First-principles data

| compound | functional | remark | reaction energy (each species adsorbed separately) [eV] |
|---|---|---|---|
| reaction between adsorbed Ti(CH3)Cl3 and adsorbed H giving adsorbed TiCl3 and adsorbed CH4 on Si-terminated C49-TiSi2(021) (indexed with a < c < b) | rev-vdW-DF2 | this method puts whole depositions too far uphill; the surface itself rearranges | -1.47 |